First-principles data

r2SCAN meta-GGA predicts that H diffusion along the coincidence interface of Ru(0001) with O-terminated α-quartz SiO2(0001) (near-coincidence 13:4 cell, rotated through 13.9°, SiO₂ layer under -0.9% and -0.9% in-plane strain) (remark: this method missed its lab check; an idealized interface; metastable, as the host can rebuild around the defect; some host atoms leave their sites in the lowest form) has an energy of the H interstitial relative to the lowest-energy H configuration there of 0.00 eV.